- ordered Hf0.5Zr0.5O2 (space group #7), F incorporated on the O sublattice next to La incorporated on the Hf sublattice (F_O–La_Hf), polar orthorhombic phase, Hf and Zr in alternate (001) planes, charge +1, spin 1/2, on the O site with 1 Hf and 2 Zr at a mean 2.11 Å, about C1 symmetry, nucleus: O with 1 O at 2.07 Å, 2 Hf at 2.20 to 2.25 Å and 2 Zr at 2.21 to 2.35 Å, 2.07 Å from the atom with the most spin: HSE (remark: a lower, rearranged state exists) isotropic ¹⁷O hyperfine constant A_iso -72.5 MHz, ¹⁷O dipolar hyperfine coupling T (A∥ = a_iso + 2T) -66.9 MHz, e²qQ/h for ¹⁷O -6.44 MHz, quadrupole asymmetry parameter 0.27, atomic spin population (Voronoi partitioning) 0.408 electrons, local s-channel spin population (PAW-sphere projection) 0.012 electrons
- monoclinic HfO2 (space group #14), W incorporated on the Hf sublattice next to a native O interstitial (W_Hf–O_i), charge +1, spin 1/2, about C1 symmetry, nucleus: O with 2 O at 2.03 to 2.25 Å and 3 Hf at 2.11 to 2.36 Å, part of the defect and with the most spin: DD-PBE0 on HSE06 geometries (remark: this charge is never the stable one) isotropic ¹⁷O hyperfine constant A_iso -55.9 MHz, ¹⁷O dipolar hyperfine coupling T (A∥ = a_iso + 2T) -93.9 MHz, e²qQ/h for ¹⁷O -8.27 MHz, atomic spin population (Voronoi partitioning) 0.576 electrons
- monoclinic ZrO2 (space group #14), Hf incorporated on the Zr sublattice next to Mg incorporated on the Zr sublattice (Hf_Zr–Mg_Zr), charge -1, spin 1/2, about C1 symmetry, nucleus: O with 2 Zr at 1.99 to 2.02 Å and 1 Mg at 2.14 Å, 2.77 Å from the atom with the most spin: PBEsol on HSE06 geometries (remark: this charge is never the stable one) isotropic ¹⁷O hyperfine constant A_iso -3.61 MHz, ¹⁷O dipolar hyperfine coupling T (A∥ = a_iso + 2T) -9.46 MHz, e²qQ/h for ¹⁷O 1.26 MHz, atomic spin population (Voronoi partitioning) 0.060 electrons
- β-Ga2O3, K incorporated on the Ga sublattice (K_Ga), charge +2, spin 2, on the Ga site with 4 O at a mean 1.84 Å, about C1 symmetry, nucleus: O with 2 Ga at 1.87 to 1.96 Å and 1 K at 2.36 Å, 3.69 Å from the atom with the most spin: r²SCAN on HSE06 geometries (remark: a lower, rearranged state exists; the ground state is unsure; in a test radical the isotropic part was over 25% off the all-electron value) isotropic ¹⁷O hyperfine constant A_iso -25.4 MHz, ¹⁷O dipolar hyperfine coupling T (A∥ = a_iso + 2T) -28.3 MHz